DFT results

| Formula | Space group | Method | Remark | E_f [eV/atom] | experimental value |
|---|---|---|---|---|---|
| orthorhombic Cu2 Rh5 | Immm, orthorhombic | PET-OMat-S (machine-learned potential) | - | 0.05 | - |
| rhombohedral Mo1 Rh1 W2 | R3̄m, rhombohedral | BEEF-vdW | doubtful: it includes the strain energy of another functional's geometry | 0.23 | - |
| rhombohedral Ba1 F6 Ir1 | R3̄m, rhombohedral | AM05 | doubtful: it includes the strain energy of another functional's geometry | -2.38 | - |
| tetragonal Ca2 Ge1 Hf1 O6 | I4/m, tetragonal | MACE-MPA-0 (machine-learned potential) | - | -2.96 | - |
| AgGaSe2 | P42/m | HSE06 | - | -0.53 | AgGaSe2 (I-42d): formation enthalpy -239.4 kJ/mol (298 K, EMF) |
| Ca2Pd3AgIn4 | P-4m2 | MACE-MPA-0 (machine-learned potential) | - | -0.50 | - |
| NiAl2Cu5 | Pmmm | r²SCAN | - | -0.16 | - |
| Ni3In2Sn3 | R-3m | PBEsol | - | 0.20 | - |
| MnCoPt2Ni2 | P2/m | BLYP | doubtful: it includes the strain energy of another functional's geometry | -0.04 | - |
| beta-Al2TiO5 | Cmcm | HSE06 | - | -3.16 | formation enthalpy -3.414 eV/atom (298 K) |
| tetragonal Cu1 Ir1 O4 | I4₁md, tetragonal | LDA | doubtful: it includes the strain energy of another functional's geometry | -1.02 | - |
| tetragonal Co2 Lu1 Ni1 | P4/mmm, tetragonal | PET-OMat-S (machine-learned potential) | - | -0.10 | - |
| cubic perovskite BaPbO₃ | - | vdW-DF-C09 | - | -2.00 | - |
| Ni3Zn | I4/mmm | PBEsol | - | -0.13 | - |
| Mg2Cd2S3Se | R3m | PBEsol | - | -0.97 | - |
| rhombohedral Ge1 O3 Sn1 | R3m, rhombohedral | PBEsol | - | -1.42 | - |